First-principles data

* PdCoPt4 (Pmmm): PBEsol+DMFT largest lasting moment of a d shell in the paramagnet 1.454 μB, largest instantaneous moment of a d shell 1.871 μB, mass enhancement of the quasiparticles 2.009
* ScMn3Au12 (P4/mmm), on the lattice of ScMn3Pd12: PBEsol+DMFT largest lasting moment of a d shell in the paramagnet 3.689 μB, largest instantaneous moment of a d shell 3.778 μB
* Mn2GeIn (P4/mmm): PBEsol+DMFT largest lasting moment of a d shell in the paramagnet 2.062 μB, largest instantaneous moment of a d shell 2.692 μB
* YFeTl5 (I4/mmm): PBEsol+DMFT largest lasting moment of a d shell in the paramagnet 1.875 μB, largest instantaneous moment of a d shell 2.345 μB, mass enhancement of the quasiparticles 3.044
* Ga2CrTeO8 (Cmmm), +2.4% biaxial strain in the (001) plane, other dimensions held: PBEsol+DMFT largest lasting moment of a d shell in the paramagnet 2.053 μB, largest instantaneous moment of a d shell 2.383 μB
* Pd3Ge (I4/mcm, #140), external pressure of 9 GPa: PBEsol+DMFT largest lasting moment of a d shell in the paramagnet 0.000 μB, largest instantaneous moment of a d shell 0.720 μB, mass enhancement of the quasiparticles 1.034
* ordered Hf0.5Zr0.5Fe2 (F-43m, #216): PBEsol+DMFT largest lasting moment of a d shell in the paramagnet 0.758 μB, largest instantaneous moment of a d shell 1.946 μB, mass enhancement of the quasiparticles 1.909
* BiNi2GaO6 (R3): PBEsol+DMFT largest lasting moment of a d shell in the paramagnet 1.750 μB, largest instantaneous moment of a d shell 1.838 μB
* NiCuPTe2 (Cmc2_1, #36), using the PtCuPTe2 cell parameters: PBEsol+DMFT largest lasting moment of a d shell in the paramagnet 0.080 μB, largest instantaneous moment of a d shell 1.046 μB, mass enhancement of the quasiparticles 1.107
* TaRh2 (Immm, #71): PBEsol+DMFT largest lasting moment of a d shell in the paramagnet 0.096 μB, largest instantaneous moment of a d shell 1.251 μB, mass enhancement of the quasiparticles 1.122
* Co2NiPd (P2_1/m, #11), using the Co2NiCu cell parameters: PBEsol+DMFT largest lasting moment of a d shell in the paramagnet 0.880 μB, largest instantaneous moment of a d shell 1.645 μB, mass enhancement of the quasiparticles 2.225
* Mg2Mn2S3Se (Cm, #8), +3% [001] uniaxial strain, lateral dimensions fixed: PBEsol+DMFT largest lasting moment of a d shell in the paramagnet 4.813 μB, largest instantaneous moment of a d shell 4.832 μB
* ZrCo2P2 (P-3m1): PBEsol+DMFT largest lasting moment of a d shell in the paramagnet 0.141 μB, largest instantaneous moment of a d shell 1.383 μB, mass enhancement of the quasiparticles 1.231
* MnTiCl6 (R-3): PBEsol+DMFT largest lasting moment of a d shell in the paramagnet 4.849 μB, largest instantaneous moment of a d shell 4.864 μB
* SnMoS2Se2 (Pm, #6), external pressure of 4 GPa: PBEsol+DMFT largest lasting moment of a d shell in the paramagnet 0.333 μB, largest instantaneous moment of a d shell 1.853 μB, mass enhancement of the quasiparticles 1.197
* CoAgCu3 (R3m, #160), biaxially strained by -3% in the (0001) plane: PBEsol+DMFT largest lasting moment of a d shell in the paramagnet 1.077 μB, largest instantaneous moment of a d shell 1.699 μB, mass enhancement of the quasiparticles 2.799